Computed values

Ba₈Cu₄(BO₄)(AsO₄)₆(ClO₄) (Pm) by r2SCAN+U → calculated energy band gap 0.98 eV
Tl2Ge7S8 (P21/c) by HSE → calculated energy band gap 1.04 eV
LuZrN₂ (Pmma) by r²SCAN → calculated energy band gap 0.00 eV
BaLuAgSe3 (Cmcm) by DD-r2SCANH with spin-orbit coupling → calculated energy band gap 2.37 eV
RbAcSiO₄ (Pnma) by r²SCAN → calculated energy band gap 5.52 eV
MgBe₄Se₂S₃ (P3m1) by r2SCAN+rVV10 → calculated energy band gap 2.88 eV
CaMgMo₆S₈ (P1) by HSE → calculated energy band gap 2.05 eV
Li₂CaSn₂Te₄ (R-3m) by DD-RSH-CAM with spin-orbit coupling → calculated energy band gap 1.45 eV
Cs₂ZnSnS₄ (C2) by r2SCAN+rVV10 → calculated energy band gap 2.94 eV
Ge₇Se₁₂F₄ (P-4) by r2SCAN+rVV10 → calculated energy band gap 2.03 eV
CaLaMgSbO₆ (Pc) by r²SCAN → calculated energy band gap 4.59 eV
beta-gallium(III) selenide by DD-RSH-CAM with spin-orbit coupling → calculated energy band gap 2.46 eV; vs measured: band gap = 1.98 eV (β, 300 K, indirect, optical absorption)
ZnBe₂Se₃ (Cc) by DD-r2SCANH with spin-orbit coupling → calculated energy band gap 3.91 eV
Sc₃ZrN₃ (I-43m) by HSE → calculated energy band gap 0.00 eV
ordered In₂Se₂.₅S₀.₅ (C2/m) by r2SCANh → calculated energy band gap 0.46 eV
HfMo₂N₄ (Pnnm) by r²SCAN → calculated energy band gap 0.00 eV